DFT results

We ran HSE06 on Hf2As (I4/mmm) and found that its density of states within about 0.2 eV of the Fermi energy is 0.476 states/eV per atom and its average Fermi velocity is 4.407 10⁵ m/s.
When Sc2Ga (I4/mmm, No. 139) is calculated with PBEsol, the density of states within about 0.2 eV of the Fermi energy is 0.994 states/eV per atom, the average Fermi velocity is 2.414 10⁵ m/s, the Voigt–Reuss–Hill shear modulus is 46.40 GPa, the aggregate Young's modulus Y (VRH) is 115.0 GPa, the C11 is 124.5 GPa and the C12 is 29.70 GPa.
We ran HSE06 on LaScSe2 (R-3m, No. 166) (on the lattice of YScSe2) and found that its density of states within about 0.2 eV of the Fermi energy is 0.417 states/eV per atom and its average Fermi velocity is 7.189 10⁵ m/s.
When NaGaSn (P63/mmc, No. 194) is calculated with PBEsol, the density of states within about 0.2 eV of the Fermi energy is 0.110 states/eV per atom, the Voigt–Reuss–Hill shear modulus is 17.73 GPa, the aggregate Young's modulus Y (VRH) is 43.37 GPa, the C11 is 101.0 GPa, the C12 is 29.08 GPa and the C13 is 7.51 GPa.
We ran optB88-vdW on Zr3NiO (Cmcm, No. 63) (+2% biaxial strain in the (001) plane, other dimensions held) and found that its density of states within about 0.2 eV of the Fermi energy is 0.748 states/eV per atom.
When Pd2AgAu (P2/m, No. 10) is calculated with HISS, the density of states within about 0.2 eV of the Fermi energy is 0.273 states/eV per atom and the average Fermi velocity is 8.010 10⁵ m/s.
We ran optB88-vdW on Nb2Ta2CN3 (P3m1, No. 156) and found that its density of states within about 0.2 eV of the Fermi energy is 0.536 states/eV per atom.
When Sc3PtRh2Ga3 (P-62m, No. 189) is calculated with LDA (VWN), the density of states within about 0.2 eV of the Fermi energy is 0.696 states/eV per atom.
When ordered Hf0.5Zr1.5Pd (P4mm, No. 99) (at 8 GPa) is calculated with HSE06, the density of states within about 0.2 eV of the Fermi energy is 0.469 states/eV per atom.
When CaAgGa2Ge (I4mm, No. 107) is calculated with r2SCAN+rVV10, the density of states within about 0.2 eV of the Fermi energy is 0.207 states/eV per atom.
When Hf2InC MAX phase (P63/mmc) (at 8 GPa) is calculated with PBEsol, the density of states within about 0.2 eV of the Fermi energy is 0.241 states/eV per atom.
When ScNi4In (F-43m, No. 216) is calculated with SCAN, the density of states within about 0.2 eV of the Fermi energy is 0.719 states/eV per atom.
We ran HSE06 on V3Cu2 (I4/mmm, No. 139) (at 6 GPa) and found that its density of states within about 0.2 eV of the Fermi energy is 0.502 states/eV per atom.
When Mg2ScCu (F-43m) is calculated with rev-vdW-DF2, the density of states within about 0.2 eV of the Fermi energy is 0.586 states/eV per atom and the average Fermi velocity is 4.256 10⁵ m/s.
We ran LDA on IrCuAl2 (Cmme, No. 67) and found that its density of states within about 0.2 eV of the Fermi energy is 0.085 states/eV per atom.
We ran LDA on W3Mo2C5 (P-6m2) and found that its density of states within about 0.2 eV of the Fermi energy is 0.183 states/eV per atom.